DFT results

compound, case, theory, remark, q_IAO(O) in the ground state [e]
SiO2-on-silicon system with (001) substrate orientation, O atom (bonded to 2 Si at 1.62 to 1.65 Å with an angle of 137°; 2.2 Å from the defect's centre; 1.9 Å into the amorphous SiO2 from the interface) at a Si dangling bond (backed by three O) with added Cl (charge 0; 2.9 Å into the amorphous SiO2 from the interface) in a stack, hybrid DFT (HSE06), one small model of the interface, -0.91
orthorhombic HfO2(100)/amorphous SiO2 stack, O atom (bonded to 2 Si at 1.60 to 1.61 Å with an angle of 151°; 5.5 Å from the defect's centre; 3.6 Å into the amorphous SiO2 from the interface) at interstitial O (charge 0; 6.2 Å into the amorphous SiO2 from the interface) in a stack, hybrid DFT (HSE06), one small model of the interface, -0.92
Al-doped HfO2/SiO2 bilayer on the Si(001) substrate, O atom (bonded to 2 Si at 1.63 to 1.64 Å with an angle of 146°; at the Si/SiO2 interface at the channel's upper face) in a stack, hybrid DFT (HSE06), one small model of the interface, -0.90
SiO2/4H-SiC stack with (0001) and (000-1) interfaces (model 3), O atom (bonded to 2 Si at 1.61 Å with an angle of 158°; 5.4 Å into the amorphous SiO2 from the interface at the Si face (0001) of 4H-SiC) in a stack, hybrid DFT (HSE06), one small model of the interface, -0.92
orthorhombic Hf0.5Zr0.5O2(100)/amorphous SiO2 stack, O atom (bonded to 1 Si at 1.61 Å and 1 Hf at 2.12 Å with an angle of 126°; 0.7 Å into the amorphous SiO2 from the interface) in a stack, hybrid DFT (HSE06), one small model of the interface; the alloy is an ordered stand-in, -0.90